First-principles data

crystal	space group	case	theory	remark	result
CuAg2AsO4	P1, no. 1	(112) surface plane, half a plane of O termination above O, O and O, from the bulk band edges	HSE06	-	ionization potential 6.24 eV
BeO	P63mc, no. 186	migration of the Na interstitial, wurtzite, charge state +1	HSE06	-	migration barrier (within the (0 0 1) plane) 0.57 eV
Sc0.5Gd1.5O3	Ia-3, no. 206	randomly mixed alloy	r2SCAN	-	mixing energy 33.0 meV/atom; interaction parameter 0.440 eV per shared site; net spin moment 0.00 μB/atom; density 6.91 g/cm³; volume above Vegard's law 0.1 %
ScLaF6	Fm-3m, no. 225	(110) surface plane, 2 F termination above LaScF2, from the bulk band edges	r2SCAN	-	electron affinity 3.58 eV
Cu2Pd3Co	P4/mmm, no. 123	(100) surface plane, half a plane of CoCu2 termination above 3 Pd	r2SCAN	-	work function 4.56 eV
SnMg2SiP4	I-4, no. 82	(001) surface plane, half a plane of P termination above MgSi and, on the other side, half a plane of P termination above MgSn	r2SCAN	-	mean surface energy 1.04 J/m²; filled surface states above valence top 0.93 eV; empty surface states below conduction bottom 0.74 eV; mean tensile surface stress averaged over directions 1.2 N/m
ordered Mg0.2Cd0.8S	I-4, no. 82	Cd self-interstitial	r²SCAN+rVV10 with HSE06 band edges	-	unpaired electrons (charge +2) 0.00; unpaired electrons (charge +1) 1; unpaired electrons (charge 0) 0.00
tulameenite (CuPt2Fe)	-	(001) surface plane, half a plane of FeCu termination above 2 Pt	r2SCAN	-	work function 4.09 eV
HfMg2O4	C2/m, no. 12	Mg antisite on the Hf site	HSE06	further charges may be stable	transition level above valence band (0/-2) 1.36 eV; transition level below conduction band (0/-2) 4.12 eV
BeCd3S4	I-42m, no. 121	migration of the S interstitial, path: the easiest	r²SCAN on a learned potential's paths	-	migration barrier 0.46 eV
Zn2Si2AsP3	C2, no. 5	(001) surface plane, half a plane of As termination above Zn	r2SCAN	-	outer atoms move out from slab middle (As) -0.21 Å
AgLa2P2O	C2/m, no. 12	O monovacancy, growth conditions giving the lowest defect formation energy	r²SCAN with HSE06 band edges	further charges may be stable	formation energy with Fermi level at valence band top (charge +2) 1.64 eV; formation energy with Fermi level at valence band top (charge +1) 1.64 eV